DFT results

Compound, Symmetry, Theory, Pd-site bond length averaged over the 12 nearest neighbours [Å]
Ag4PdCu, "C2/m, monoclinic", DFT (r2SCAN), 2.822
Pd3CoFe2, "P2/m, monoclinic", DFT (r2SCAN), 2.679